Simulation summary

## CuAu₃Sc₄ [P4/mmm, No. 123]
r²SCAN results
density of states within about 0.2 eV of the Fermi level: 0.633 states/eV per atom

## HgSrF₄ [Cmcm, No. 63]
GGA-PBEsol results
remark: doubtful
hole mass (harmonic mean over directions): 1.599 m_e

## Ni₂FeTa [P4/mmm, No. 123]
GGA-PBEsol results
elastic constant C12: 202.4 GPa
elastic constant C13: 187.9 GPa
elastic constant C33: 369.4 GPa
elastic constant C44: 158.8 GPa
largest spin moment on one atom: 0.843 μB
Poisson's ratio (Hill average): 0.289

## RhAs [P63/mmc]
rSCAN results
remark: doubtful: it includes the strain energy of another functional's geometry
energy of formation: -0.4 eV per atom

## ScHI₂ [R3m, No. 160], sheared by +4.5% between the [11̄00] and [0001] axes
LDA results
hole mass (harmonic mean over directions): 1.022 m_e
energy relative to the unstrained cell: 1.351 meV/atom
shear stress: 0.464 GPa

## Ti₂BiNaO₆ [C2/m, No. 12]
MACE-MPA-0 (machine-learned potential) results
volume: 16 Å³ per atom

## HfCrNaTe₄ [Cm, No. 8], ferromagnetic (110) planes stacked antiferromagnetically
r²SCAN results
density: 5.771 g/cm³
mean distance to the nearest neighbour: 2.857 Å

## IrCsF₆ [R3̄m, No. 166], -0.75% [0001] uniaxial strain
HSEsol results
net moment: 0.2 μB per atom

## Zr3Ni4Ge2Si2 [Immm]
GGA-PBEsol results
density of states within about 0.4 eV of the Fermi level: 0.408 states/eV per atom
shear modulus (Hill average): 109.6 GPa
Young's modulus (Hill average): 272.5 GPa
Poisson's ratio (Hill average): 0.243
longitudinal speed of sound in a polycrystal: 6.562 km/s
transverse speed of sound in a polycrystal: 3.822 km/s

## tungsten bronze Nb₅LaK₂O₁₅
r²SCAN results
remark: without LO-TO splitting
top optical phonon: 926 cm⁻¹

## RuTi2O6 [P312], -1.5% biaxial strain in the (0001) plane
r²SCAN results
strain normal to the (0001) plane: 1.747 %

## GaNiLa₂O₆ [C2/m, No. 12], ferromagnetically ordered
GAM results
theoretical band gap: 0.0 eV

## ZnPd₃Y₂Si₄ [P4̄m2, No. 115]
MACE-MPA-0 (machine-learned potential) results
elastic constant C44: 55.07 GPa
Poisson's ratio (Hill average): 0.343
longitudinal speed of sound in a polycrystal: 5.229 km/s
transverse speed of sound in a polycrystal: 2.555 km/s
elastic Debye temperature: 329.8 K

## CAuClSe [Cmcm, No. 63], (010) plane strained biaxially by -1.5%
HSE06+D3 results
theoretical smallest direct gap: 3.020 eV
hole mass (harmonic mean over directions): 1.157 m_e

## Pb₂Ca [R3̄m, No. 166]
WC results
density of states within about 0.2 eV of the Fermi level: 0.219 states/eV per atom
mean Fermi velocity: 5.137 10⁵ m/s

## AuCu2Al [P4/mmm], on the lattice of PdCu2Al
GGA-PBEsol results
density of states within about 0.2 eV of the Fermi level: 0.288 states/eV per atom
mean Fermi velocity: 10.48 10⁵ m/s
shear modulus (Hill average): 56.81 GPa
Young's modulus (Hill average): 156.0 GPa
elastic constant C11: 249.3 GPa
elastic constant C12: 218.1 GPa